- amorphous GaZnO_x (Ga/Zn = 2/1), O atom (neighbours Ga at 1.91 Å (which has 4 O), Zn at 1.96 Å (4 O), Zn at 1.99 Å (4 O), Ga at 2.06 Å (4 O); 2.86 Å from the defect) at interstitial H (charge -1; as H on metal; nearest metals Ga at 1.6 Å, Zn at 2.1 Å, Ga at 2.3 Å, Ga at 2.9 Å and Ga at 3.1 Å): HSE06 on r2SCAN geometries (remark: such values missed their lab check; a learned potential made the glass; usually not the lowest form at this charge; includes a lasting rearrangement of the glass) oxygen-17 quadrupolar coupling C_Q 2.79 MHz, ηQ 0.34
- N2 adsorbed on Rh(111) precovered with 1.9 (Cp) per nm², 1.57 nm² cell: RPBE//rev-vdW-DF2 (remark: the same calculation in rev-vdW-DF2 missed its lab check on clean surfaces; the clean surface's cell may differ in width) change in adsorption energy relative to the clean surface (positive = weaker binding) 0.07 eV
- Al2O3/cation-terminated In0.5Ga0.5As(001), added Cl atom (bonded to 1 Ga at 2.26 Å; 0.5 Å into the amorphous Al2O3 from the interface) at a Ga dangling bond (backed by two As and one O) with added Cl (charge 0; 0.1 Å into the In0.5Ga0.5As from the interface) in a stack: HSE06 ΔSCF (remark: atoms' shifts narrowly missed their lab check; one small model of the interface; the alloy is an ordered stand-in) Cl 2p3/2 BE referenced to the In0.5Ga0.5As VBM (calibrated to a single experimental peak) 197.92 eV
- Hf(NH2)F3 + NH3 → Hf(NH2)2F2 + HF (gas-phase protonolysis): ωB97M-V//ωB97X-D3(BJ) (remark: this method missed its lab check on transition metals' reaction enthalpies) 298 K reaction enthalpy 110.8 kJ/mol, Gibbs free energy change for the reaction at 100 °C and 1 bar 113.0 kJ/mol, Gibbs free energy change for the reaction at 200 °C and 1 bar 113.1 kJ/mol, Gibbs free energy change for the reaction at 300 °C and 1 bar 112.8 kJ/mol, Gibbs free energy change for the reaction at 400 °C and 1 bar 112.4 kJ/mol
- step CH3CH2I* → CH2CH2I* + H* on hfac-precovered Ru(0001) (1.3 hfac/nm²), 1.59 nm² cell, hfac: hexafluoroacetylacetonate: harmonic transition-state theory on rev-vdW-DF2 (remark: this method missed its lab check on clean surfaces' barriers; may be too fast, as any rise to the separated fragments isn't counted; a reactant or product has no intact minimum; further bonds break past the saddle) log10 of the forward rate constant in s⁻¹ at 200 °C 11.7, log10 of the forward rate constant in s⁻¹ at 300 °C 11.9, log10 of the forward rate constant in s⁻¹ at 400 °C 12.1
- ordered Hf0.5Zr0.5O2 in Pc, No. 7, hafnium-site manganese, polar orthorhombic phase, Hf and Zr in alternate (001) planes, charge +1, spin 2, about C1 symmetry, nucleus: O with 2 Hf at 2.01 to 2.23 Å and 1 Zr at 2.16 Å, 4.01 Å from the atom with the most spin: HSE06 (remark: a state with opposed spins is lower; the ground state is unsure) l = 1 component of the spin population in the atom's PAW sphere 0.043 electrons
- anatase O2Ti in I41/amd, No. 141, vacant titanium site, net spin 2 μB at charge 0 and 1 μB at charge -1, in a metastable form at charge 0: r2SCAN (remark: one charge is never the lowest (negative U); such energies were too low in their lab check) Eem for electron capture at q = 0 (vertical, if radiative) 0.28 eV
- amorphous Ta4N with one Ta atom replaced by Re, mean over sites: PBEsol on r2SCAN geometries (remark: not checked against measurements; a learned potential made the glass; sites were chosen for an easy hop of the host's atom) hopping barrier to a neighbouring vacant Ta site 1.51 eV